* amorphous oxide with a metal composition of In:Ga:Zn = 5:1:6, Zn atom (bonded to 4 O and 1 H; to 4 O without the defect; 2.21 Å from the defect) at interstitial H (charge -1; as H on metal; nearest metals In at 1.8 Å, Zn at 2.2 Å, Zn at 2.5 Å, Zn at 3.2 Å and In at 3.3 Å): r2SCAN meta-GGA (remark: not checked against measurements; a learned potential made the glass; usually not the lowest form at this charge; without the cell's charged background, about 0.2 eV higher per unit of positive charge; with the core hole its sign may differ) initial-state ΔBE(Zn 1s) vs. the Zn mean in the defect-free film -0.04 eV, ΔEB(Zn 1s, initial state) with respect to the same site in the defect-free cell 0.04 eV
* zinc-blende InAs, Er atom occupying an In lattice site: r2SCAN+rVV10 with HSE06 band edges (remark: this method missed its lab check) only stable charge state 0.00 e
* corundum (aluminium oxide), H-N pair (H_i–N_O), charge +1, spin 1/2, about C1 symmetry, nucleus: Al with 5 O at 1.82 to 2.01 Å and 1 N at 2.18 Å, 2.18 Å from the atom with the most spin: PBEsol on HSE06 geometries (remark: the isotropic part lacks core polarization) ²⁷Al isotropic hyperfine coupling constant -10.0 MHz, b(²⁷Al) = (A∥ − A_iso)/2 1.58 MHz
* Pca2₁ HfO2 with 6.25% Ce on the cation sites, single-domain (111) epitaxial film at -2% in-plane biaxial strain, single Hf30Ce2O64 SQS, 1 ∥ long axis, 3 ∥ polarization defined relative to the fluorite phase: r2SCAN meta-GGA (remark: not checked against measurements) elastic modulus C11 422 GPa, elastic modulus C22 424 GPa, elastic modulus C33 412 GPa, elastic modulus C23 148 GPa, elastic modulus C13 137 GPa, elastic modulus C12 174 GPa
* inward migration of fluorine at the Al/Ni-terminated (110) surface of NiAl, fluorine at 1.4 atoms per nm², moving from its lowest energy minimum at depths up to 2.15 Å to its lowest at depths of 2.15 to 4.3 Å: r2SCAN+rVV10 + harmonic transition-state theory on rescaled rev-vdW-DF2 geometries and vibrations (remark: not checked against measurements) log₁₀ rate constant (s⁻¹) at 200 °C 8.0, log₁₀ rate constant (s⁻¹) at 300 °C 8.8, log₁₀ rate constant (s⁻¹) at 400 °C 9.3
* CCHCHCC* → CHCC* + CHC* on Mo(110): rev-vdW-DF2 breaking C–C bond length in the transition state 1.90 angstrom, magnitude of the imaginary frequency at the transition state in the rigid-slab approximation 210 1/cm, q_Bader(ads) at the TS -2.72 e, ZPE correction to Ea,fwd -0.12 eV
* HI on hydroxylated anatase TiO2(001) with 4.7 terminal OH per nm², non-dissociative adsorption, θ = 0.78 nm⁻²: r2SCAN+rVV10 (remark: not checked against measurements; the real surface's reconstruction is left out; at best metastable, as a reacted form is lower in r2SCAN+rVV10) adsorption energy (negative if bound) -0.36 eV
* the gas-phase dissociative ionization e⁻ + TiHF2 → TiHF + F⁺ + 2 e⁻: B2GP-PLYP-D3(BJ)//ωB97X-D3(BJ) (remark: not checked against measurements) thermodynamic energy threshold E_thr at 0 K 23.75 eV
* moly disilicide, [001] step on the (110) surface, C11b structure, unreconstructed, one layer high, from the vicinal (320) surface with terraces 11.3 Å wide: RPBE on rescaled PBEsol geometries (remark: such dipoles came out smaller than the few measured ones) step-edge dipole p_step per unit cell along the step (positive if the work function drops) -0.571 D
* Si-doped tetragonal Hf0.5Zr0.5O2 (P42/nmc) with 6.25% of the cation sites substituted, polar-phase (001) in-plane lattice, ε∥ = -2%, this phase in its lowest-energy epitaxial orientation, single quasirandom Hf15Zr15Si2O64 supercell: DFT-LDA (remark: the same calculation in r2SCAN+rVV10 missed its lab check; the tetragonal cell is distorted, and is tetragonal only on average) energy relative to the polar orthorhombic Pca2_1 film -40.9 meV per formula unit
* crystalline InGaZnO4 (R3m) containing 7.7×10²⁰ cm⁻³ of substitutional Zr on 6.25% of the In positions, ordered uncharged dopants in a crystal with separate gallium and zinc layers, r2SCAN-optimized lattice of the undoped material, spin-orbit effects ignored: LAK on r2SCAN geometries (remark: not checked against measurements) number of conduction electrons per impurity atom 1
* (-111)-oriented monoclinic ZrO2 after surface hydroxylation (4.5 × 10¹⁴ OH/cm² in bridging sites), O atom (in CH3O3S; bonded to S, and to Zr of the surface; one of 3 alike) of the adsorbed product of the step OH* + MeSO3H → O3SMe* + H2O, at a coverage of 0.75/nm²: HSE06 ΔSCF on r2SCAN+rVV10 geometries (remark: not checked against measurements; the product may have lower forms) core-level shift (CLS) of O 1s with respect to O bound to S in the free methanesulfonic acid molecule -1.27 eV
* amorphous SiO2 with 4.1 OH per nm², tricarbonyl(1,3-cyclohexadiene)ruthenium adsorbed on a full inhibitor layer of bis(dimethylamino)dimethylsilane (bound by SiMe2(NMe2)2 + H* → SiC4H12N* + C2H7N; 2.1 per nm²), 1.45 nm² cell: optB88-vdW//r2SCAN+rVV10 (remark: not checked against measurements; one patch of a glass that a learned potential made; the slab has a lower form) molecular E_ads, negative for exothermic adsorption -0.99 eV
* [VOF2(HF)2(H2O)]⁺ dissolved in water, singlet state, distorted octahedral geometry: ωB97M-V/SMD//B3LYP-D4 with no outer waters IAO charge on V 1.61 e, IAO charge per coordinated F (avg.) -0.41 e, average IAO charge per HF ligand 0.08 e, IAO charge q(O) of the oxo group -0.25 e, q_IAO(H2O ligand) 0.30 e, charge of the most positive hydrogen atom in the intrinsic atomic orbital basis 0.534 e
* indium mononitride in P63mc, no. 186, 1/3[-12-10](10-10) slip, slip plane between atomic planes 2.05 Å apart, n = 10×10²⁰ cm⁻³: HSE06 on r2SCAN geometries (remark: not checked against measurements; the cell has little or no gap) unstable stacking fault energy γ_usf with relaxation only normal to the slip plane 1601 mJ/m²
* Al5 cluster on Cu(111), unreacted with the surface: r2SCAN+rVV10 (remark: this method missed its lab check; a larger cell may hold a lower, longer shape) energy of the heaped or upright form less the flat-lying form 0.65 eV
* zinc monoxide in P63mc, no. 186, wurtzite-type, sheared along [-1-123] on (11-22) with the remaining stresses relaxed to zero: DFT (PBEsol) (remark: the same calculation in r2SCAN missed its lab check) theoretical shear strength at the first true-stress peak 7.45 GPa
* OH⁻-mediated Sn–O bond scission in the SnO2 model cluster Sn(OH)3-OSn(OH)3 in water, with 3 extra water molecules treated explicitly, 1 mol L⁻¹ etchant, via hydrolysis: ωB97M-V/SMD//B3LYP-D4 (remark: this method missed its lab check; the change with temperature is unreliable; the metal has fewer neighbors than in many solids, so may react far more easily than its film; the metal may hold too few waters; ωB97M-V's barriers on metals are below measured ones; forms with a further bridge, which can be much lower, were left out) ΔG‡(80 °C, largest rise from reactants or any earlier minimum) 45.2 kJ/mol, log10 of the Eyring rate constant per bond (s⁻¹) at 80 °C and 1 M etchant 6.2
* clean W(110) surface, reacted SiCl4 (split into ClSi (on W) and 3 × Cl (on W)), at a coverage of 0.88/nm²: r2SCAN on r2SCAN+rVV10 geometries (remark: other products may be lower) work function of the adsorbate-covered surface 4.71 eV
* amorphous InGaZnO4 generated with a cooling rate of 3 K/ps, 18 O atoms (those within 4 Å of the defect) at an O vacancy holding two H (charge 0; as two H on metals; the missing O was bonded to 2 In and 1 Ga; nearest metals Ga at 1.9 Å, In at 2.0 Å, In at 2.5 Å, Zn at 3.1 Å and Ga at 3.4 Å): r2SCAN meta-GGA (remark: not checked against measurements; a learned potential made the glass) average O 1s XPS binding-energy shift (initial-state approximation, referenced to the same atoms without the defect) -0.01 eV
* TiAl3 in I4/mmm, Au on Ti's site: optB86b-vdW on r2SCAN geometries (remark: not checked against measurements) solution energy of Au relative to bulk Au and bulk Ti 1.52 eV
* aqueous cleavage of the Si-H bond of Si(OSiH3)(SiH3)2-H (a cluster model of silicon's native oxide) by water, microsolvated by 3 additional waters, in pure water, associative channel: ωB97M-V/SMD//B3LYP-D4 (remark: this method missed its lab check) ΔGRC relative to isolated reactants (T = 25 °C) 24.1 kJ/mol, ΔG of the adduct intermediate with respect to the separate reactants at 25 °C 92.8 kJ/mol, ΔG(TS2, Si–H cleavage + H transfer) vs. separated reactants at 25 °C 93.9 kJ/mol, G(product complex) − G(separated reactants) at 25 °C -59.5 kJ/mol
* C in fcc Rh at the Σ = 11 symmetric tilt boundary, GB plane (113), rotation axis [1-10], one segregated atom for every 0.84 nm² of boundary: DFT (PBEsol) (remark: the same calculation in r2SCAN missed its lab check) ΔE_seg for the lowest-energy segregation site, bulk Rh interstitial reference (negative = attractive) -0.42 eV
* C_N substitutional defect in the TiN(001)/m-ZrO2(010)/TiN(001) heterostructure with 5.5 O/nm² in excess, at interface 1 in the electrode's terminating plane, bound to 5 Ti, defect density 9.2×10¹³ per cm²: r2SCAN meta-GGA (remark: one site in one model) C–Ti bond length, the shortest bond of the C atom 2.08 angstrom, Bader effective charge of the C atom (negative = electrons gained) -1.71 e